Within SevenNet-0 (machine-learned potential), Nb4Ni4SiGe3 (I4mm) (+1.5% [110] uniaxial strain, lateral dimensions fixed) (remark: without LO-TO splitting) is found to have a top optical phonon of 357 cm-1.

In2Ga2As3Sb (Amm2) was studied in hybrid DFT (HSE06), where its shear modulus (Hill average) equals 33.40 GPa, its Young's modulus (Hill average) equals 84.09 GPa, its Poisson's ratio (Hill average) equals 0.259, its Vickers hardness (empirical estimate) equals 5.043 GPa, its longitudinal speed of sound in a polycrystal equals 4.333 km/s and its transverse speed of sound in a polycrystal equals 2.472 km/s.

K2PbSTe (P2_1/m) (+3.6% shear deformation between [100] and [010]) was studied in DFT (PBEsol), where its energy relative to the unstrained cell equals 0.520 meV/atom and its shear stress equals 0.122 GPa.

Within SevenNet-l3i5 (machine-learned potential), MoNi3Al2 (P4/mmm) is found to have a volume of 12.4 Å³/atom.